Computed values

With PET-OMAD-S (machine-learned potential), we obtain for Al2GaPSb2 [P3m1] a bulk modulus B of 56 GPa.
With SevenNet-l3i5 (machine-learned potential), we obtain for SnTlAgCl3F3 [P1] a bulk modulus B of 10 GPa.
With DFT-PBEsol, we obtain for ScRhCuAl [F-43m] a bulk modulus B of 145 GPa.
With DFT-PBEsol, we obtain for BaCa2Bi2 [P-3m1] a bulk modulus B of 29 GPa.
Calculations on Al2ZnCu4Ti [P4/mmm] with MACE-MPA-0 (machine-learned potential) yield a bulk modulus B of 123 GPa.
Calculations on ZnBeB [F-43m] with HISS yield a bulk modulus B of 137 GPa.
With MACE-MPA-0 (machine-learned potential), we obtain for Ca3Al2Te6 [R3] a bulk modulus B of 16 GPa.
Calculations on Ge2Bi2Se5 [R3m] with rev-vdW-DF2 yield a bulk modulus B of 34 GPa.
Calculations on Ca8SeSTe6 [Pmm2] with DFT-PBEsol yield a bulk modulus B of 33 GPa.
Calculations on TaHf3CN3 [Pmmm] with DFT-HSE06 yield a bulk modulus B of 294 GPa.
Calculations on GaMg2CsSe4 [I-42m] with DFT-HSE06 yield a bulk modulus B of 36 GPa.
Calculations on Ca3Mn2O5 [Immm] with DFT-PBEsol yield a bulk modulus B of 126 GPa.
With DFT-HSE06, we obtain for GaMn2Si [P4/mmm] (remark: doubtful) a bulk modulus B of 55 GPa.
With PET-OMat-S (machine-learned potential), we obtain for AlNaSe2 [P-3m1] a bulk modulus B of 47 GPa.
Calculations on Ca2CN2I2 [C2/m] with vdW-DF-C09 yield a bulk modulus B of 25 GPa.
With DFT-PBEsol, we obtain for Y3AsTe2 [P-3m1] a bulk modulus B of 72 GPa.
Calculations on NbCu [P63/mmc] with DFT-HSE06 yield a bulk modulus B of 160 GPa.
Calculations on Be2PN3 [Cmc21] with PET-OMAD-S (machine-learned potential) yield a bulk modulus B of 220 GPa.
Calculations on Mo2Ru3Nb4 [P-3m1] with MACE-MPA-0 (machine-learned potential) yield a bulk modulus B of 255 GPa.
With DFT-PBEsol, we obtain for CdPdScBa [R3m] a bulk modulus B of 38 GPa.
Calculations on Al4ZnAs4S [R3m] with PET-OMat-S (machine-learned potential) yield a bulk modulus B of 66 GPa.
With HSE12s, we obtain for La3MgO [Pm-3m] a bulk modulus B of 58 GPa.
Calculations on Sn2PbBeTe4 [P2/m] with DFT-PBEsol yield a bulk modulus B of 48 GPa.
Calculations on Ca2PtIn [P4/mmm] with DFT-HSE06 (remark: doubtful: it relaxed to a cell whose proportions differ from the given one's by over 8%) yield a bulk modulus B of 42 GPa.